First-principles data

[r²SCAN] Ti substituting for Al at the Al3Sc(111)/Ta-terminated WC-type TaN(0001) coincidence interface, solute at an Al site, 1.1 Å from the interface plane, 0.87 nm² of interface per solute atom, matching 1:4 surface unit cells, rotated 0°, TaN at -1.6% and -1.6% strain (remark: not checked against measurements; an idealized interface, with no sites tried inside the TaN): segregation energy E_seg (zero: solute substituting in bulk Al3Sc, negative: bound) = 0.08 eV
[PBEsol] Mn substituting for Al at the coincidence interface of Al3Sc(111) with Si-terminated 3C-SiC(111), 1 solute per 1.16 nm², 4:13 surface unit cell match, twist angle 13.9°, SiC strain 4.1% and 4.1% (remark: not checked against measurements; an idealized interface, with no sites tried inside the SiC): segregation energy at the most stable site, relative to a substitutional site in bulk Al3Sc (negative = favorable segregation) = -0.26 eV
[RPBE] Mn on the Al site at the Σ11 (113)[1-10] symmetric tilt grain boundary in L1_2 Al3Sc, 1 solute atom per 1.11 nm² (remark: not checked against measurements): segregation energy at the most stable site, relative to a substitutional site in bulk Al3Sc (negative = favorable segregation) = 0.04 eV